Computed values

AlN:Sn (P63mc, [Sn] = 3.0×10²¹ cm⁻³, 6.25% of Al sites), periodic array of neutral dopants, at the undoped r2SCAN lattice, no spin-orbit coupling by r2SCAN (remark: not checked against measurements; its carriers are neither clearly free nor bound) → theoretical mean energy of the majority-spin in-gap impurity band above the valence band maximum 3.80 eV, theoretical low-energy edge of the spin-majority impurity band (IB) in the forbidden gap, measured from the VB top 3.14 eV, theoretical top of the majority-spin in-gap impurity band relative to the VBM 4.09 eV, fractional occupancy f of the majority-spin impurity band within the gap 97 %, percentage tin character of the dopant-induced in-gap band in the majority spin channel 31 %, fraction of the majority-spin in-gap impurity band localized on the nearest neighbors of Sn 54 %
rhombohedral InGaZnO4 (R3m) with Re substituting for 11.1% of the Ga (1.4×10²¹ dopants per cm³), crystal with Ga and Zn in separate layers, periodic array of neutral dopants, at the undoped r2SCAN lattice, site symmetry m, no spin-orbit coupling by LAK on r2SCAN geometries (remark: not checked against measurements; another form is close in energy, and other methods may prefer it) → theoretical mean energy of the majority-spin in-gap impurity band above the valence band maximum 1.31 eV, theoretical low-energy edge of the spin-majority impurity band (IB) in the forbidden gap, measured from the VB top 1.07 eV, theoretical top of the majority-spin in-gap impurity band relative to the VBM 1.49 eV, fractional occupancy f of the majority-spin impurity band within the gap 100 %, percentage rhenium character of the dopant-induced in-gap band in the majority spin channel 64 %, fraction of the majority-spin in-gap impurity band localized on the nearest neighbors of Re 22 %
Mo-substituted α-Ga2O3 (R-3c, 1.56% Mo on the Ga site, 6.5×10²⁰ cm⁻³), periodic array of neutral dopants, at the undoped r2SCAN lattice, no spin-orbit coupling by r2SCAN (remark: not checked against measurements) → theoretical mean energy of the majority-spin in-gap impurity band above the valence band maximum 2.75 eV, theoretical low-energy edge of the spin-majority impurity band (IB) in the forbidden gap, measured from the VB top 2.71 eV, theoretical top of the majority-spin in-gap impurity band relative to the VBM 2.83 eV, fractional occupancy f of the majority-spin impurity band within the gap 100 %, percentage molybdenum character of the dopant-induced in-gap band in the majority spin channel 79 %, fraction of the majority-spin in-gap impurity band localized on the nearest neighbors of Mo 13 %